Simulation summary

Compound, Space group, Case, Theory, Result
PbPd3S4, Pmmm, -, LDA, cell volume per atom 20 Å³ per atom
HfZr2TiO8, C222, "-3% uniaxial strain along [100], other dimensions held", rev-vdW-DF2, average electron effective mass 0.81 m_e